Computed values

Within r2SCAN meta-GGA, Ge on Si's site next to interstitial N in diamond cubic Si (Fd-3m) (charge +1) (remark: such values missed their lab check; one k-point can split like atoms by about 0.3 eV; the frozen core may make Si's shifts 10 to 20% too large) is found to have a Si 2p core-electron binding energy shift ΔCEBE referenced to defect-free bulk (initial-state model, mean of 2 atoms at a distance of 4.3 Å from the defect centre) of 0.38 eV, a Si 2p core-electron binding energy shift ΔCEBE referenced to defect-free bulk (initial-state model, mean of 2 atoms at a distance of 4.5 Å from the defect centre) of 0.17 eV, a Si 2p core-electron binding energy shift ΔCEBE referenced to defect-free bulk (initial-state model, mean of 2 atoms at a distance of 4.8 Å from the defect centre) of 0.13 eV and an initial-state chemical shift of the silicon 2p binding energy for one atom 5.4 Å from the centre of the defect, referenced to the perfect lattice of 0.52 eV.